DFT results

Compound & Space group & System & Functional & Remark & Formation energy ΔEf with the Fermi level at the center of the bandgap [eV] \\
\hline
monoclinic C2H5NaO6P2Zn & P2_1/c & oxygen vacancy (VO), site 4e at 0.38 0.54 0.08, in equilibrium with the phases into which the crystal would decompose & r2SCAN+rVV10 with HSE06 band edges & further charges may be stable & 0.50 \\